Calculations on tetragonal InGaAs2 (100) [zincblende (110)] covered by tetragonal Pt2Si (100) with r²SCAN+rVV10 (remark: this method failed a lab check: work of separation) yield a work of separation W_sep of 1.66 J m⁻².

Calculations on cubic TlBr (110) covered by face-centered cubic Au (110) with r²SCAN+rVV10 (remark: this method failed a lab check: work of separation) yield a work of separation W_sep of 0.862 J m⁻².

Calculations on an YOI/GeI2 van der Waals heterostructure with r²SCAN+rVV10 with HSE06 band edges yield a conduction band lineup (top layer measured from the bottom layer) of 1.18 eV.

With HSE06 with spin–orbit coupling, we obtain for the junction between Ga0.25In0.75As and GaSb, (001) orientation, at the in-plane lattice constant of GaSb a conduction band lineup (second layer measured from the first layer) of 0.875 eV, a valence band lineup (first layer measured from the second layer) of -0.479 eV, a computed energy gap of the first layer of 0.194 eV and a computed energy gap of the second layer of 0.589 eV.

Calculations on β-BaCu4S3 (010) covered by α-Al (100), coincidence cell 2 with r²SCAN+rVV10 (remark: this method failed a lab check: work of separation) yield a work of separation W_sep of 0.495 J m⁻².

Calculations on Ta on BeTe(001) with DFT-r2SCAN yield an energy per unit interface area of 1.14 J m⁻².

Calculations on monoclinic Hf2Te (001) covered by cubic ZrIr3 (110) with r²SCAN+rVV10 yield a work of separation W_sep of 3.33 J m⁻², a minimum distance across the interface d_min of 2.54 Å and a contact potential difference (CPD) of 1.28 eV.

With r²SCAN+rVV10, we obtain for Au (111) in contact with Li2CO3 (001) (zabuyelite type) a film–substrate separation of 2.75 Å.

With r²SCAN+rVV10 with HSE06 band edges, we obtain for Ia-3 La2O3(110) on Fd-3m Ge(110) a valence band lineup (film measured from the substrate) of -3.05 eV and a conduction band lineup (film measured from the substrate) of 1.19 eV.

Calculations on A15 Nb3Au (110) covered by hexagonal SrPd5 (10-10) with r²SCAN+rVV10 yield a work of separation W_sep of 4.87 J m⁻², a minimum distance across the interface d_min of 2.49 Å and a contact potential difference (CPD) of 1.16 eV.

With r²SCAN+rVV10, we obtain for cubic NaBr (100) covered by orthorhombic OsP2 (101) a work of separation W_sep of 0.415 J m⁻², a minimum distance across the interface d_min of 2.96 Å and a potential step due to the interface dipole of 1.13 eV.

Calculations on cubic SrTiO3 (110) covered by rhombohedral KDyS2 (10-14) with r²SCAN+rVV10 yield a work of separation W_sep of 0.771 J m⁻², a minimum distance across the interface d_min of 2.25 Å and a potential step due to the interface dipole of -0.0182 eV.

Calculations on the cubic CsPbCl3 (100)/rhombohedral Al2O3 (0001) interface with r²SCAN+rVV10 with HSE06 band edges yield a valence band lineup (film measured from the substrate) of 2.76 eV and a conduction band lineup (film measured from the substrate) of -3.88 eV.

Calculations on tetragonal ThOS (001) covered by hexagonal YSi2 (10-10) with r²SCAN+rVV10 (remark: this method failed a lab check: work of separation) yield a work of separation W_sep of 0.932 J m⁻².

Calculations on tetragonal CuGaSe2 (110) covered by cubic CsHgF3 (110) with r²SCAN+rVV10 yield a work of separation W_sep of 0.892 J m⁻², a minimum distance across the interface d_min of 1.83 Å and a potential step due to the interface dipole of 0.270 eV.

Calculations on ScSe5 (Cmcm) with DFT-r2SCAN yield a W_adh with Ag(001) (DFT, r²SCAN) of 0.66 J m⁻², a r²SCAN-calculated excess energy per unit area of the interface with Ag(001) of 0.37 J m⁻² and a ratio of work of adhesion to work of cohesion for the interface with Ag(001) (DFT-r2SCAN) of 0.33.

With r²SCAN+rVV10, we obtain for P63/mmc TaS2(0001) on Pnma GaO2H(100) (remark: this method failed a lab check: work of separation) a work of separation W_sep of 0.295 J m⁻².

With r²SCAN+rVV10, we obtain for the ZrSiS/1L-arsenene junction an unrelaxed W_sep of 0.262 J m⁻², a vertical separation d_z at the interface of 3.34 Å, a contact work function of 4.82 eV and a change in vacuum level upon adsorption of the 2D material of 0.0263 eV.

Calculations on the cubic SrN2O6 (110)/orthorhombic perovskite NaMgF3 (001) interface, coincidence cell 3 with r²SCAN+rVV10 with HSE06 band edges yield a valence band lineup (film measured from the substrate) of 1.31 eV and a conduction band lineup (film measured from the substrate) of -2.52 eV.

Calculations on P-31c Ti6O(0001) on Fm-3m Au(111) with r²SCAN+rVV10 yield a work of separation W_sep of 4.51 J m⁻², a minimum distance across the interface d_min of 2.76 Å and a contact potential difference (CPD) of -0.539 eV.

Calculations on Pm-3m HoMg(110) on Pnma SrIn2O4(101) with r²SCAN+rVV10 with HSE06 band edges (remark: this method failed a lab check: a barrier's change between two metals on one substrate; 4f levels left out) yield an n-type Schottky barrier height of -0.0655 eV and a p-type Schottky barrier height of 3.55 eV.

Calculations on cubic LaAlO3 (110) covered by cubic Sc3InN (110) with r²SCAN+rVV10 (remark: this method failed a lab check: work of separation) yield a work of separation W_sep of 1.59 J m⁻².

With r²SCAN+rVV10, we obtain for trigonal CaMg2Bi2 (10-11) covered by orthorhombic SnS (100) a work of separation W_sep of 0.492 J m⁻², a minimum distance across the interface d_min of 2.56 Å and a potential step due to the interface dipole of 0.165 eV.

With r²SCAN+rVV10 with HSE06 band edges, we obtain for hexagonal NbN (10-10) deposited on cubic GaP (110) (remark: this method failed a lab check: a barrier's change between two metals on one substrate) an n-type Schottky barrier height of 0.541 eV and a p-type Schottky barrier height of 1.67 eV.

Calculations on P-62m Pd2Si(0001) on P63/mmc WS2(0001) with r²SCAN+rVV10 with HSE06 band edges (remark: this method failed a lab check: a barrier's change between two metals on one substrate) yield an n-type Schottky barrier height of 0.531 eV and a p-type Schottky barrier height of 0.973 eV.

Calculations on cubic NaBr (100) covered by orthorhombic CaNb2O4 (100) with r²SCAN+rVV10 yield a work of separation W_sep of 0.327 J m⁻², a minimum distance across the interface d_min of 2.45 Å and a potential step due to the interface dipole of 1.29 eV.

With r²SCAN+rVV10, we obtain for orthorhombic perovskite NaMgF3 (001) covered by cubic GaSb (110) a work of separation W_sep of 0.364 J m⁻², a minimum distance across the interface d_min of 1.95 Å and a potential step due to the interface dipole of 0.657 eV.

With r²SCAN+rVV10, we obtain for NaCl-type KH (100) covered by orthorhombic Sr2Si (001), coincidence cell 2 a work of separation W_sep of 0.366 J m⁻², a minimum distance across the interface d_min of 2.63 Å and a potential step due to the interface dipole of 2.04 eV.

With r²SCAN+rVV10, we obtain for HfO2 (011) (Pbca) covered by α-Al (111) a minimum distance across the interface d_min of 1.85 Å and a potential step due to the interface dipole of 0.918 eV.

Calculations on tetragonal W2B (211) covered by tetragonal MoSi2 (101) with r²SCAN+rVV10 yield a work of separation W_sep of 4.40 J m⁻², a minimum distance across the interface d_min of 2.02 Å and a contact potential difference (CPD) of 0.272 eV.

Calculations on cubic YSe (100) deposited on cubic InAs (100) with r²SCAN+rVV10 with HSE06 band edges (remark: this method failed a lab check: a barrier's change between two metals on one substrate) yield an n-type Schottky barrier height of -0.530 eV and a p-type Schottky barrier height of 0.821 eV.

With r²SCAN+rVV10, we obtain for Fm-3m Pt(111) on P6/mmm ThNi2(10-10), fit 3 a work of separation W_sep of 4.94 J m⁻², a minimum distance across the interface d_min of 2.40 Å and a contact potential difference (CPD) of 1.55 eV.